Calculated properties

| Crystal | Symmetry | Method | Result |
|---|---|---|---|
| ZrSeS2 | No. 11 | r2SCAN+rVV10 | magnetic moment 0.0 μB/atom |
| ScTiB4 | No. 191 | r²SCAN | room-temperature resistivity 7 micro-ohm cm |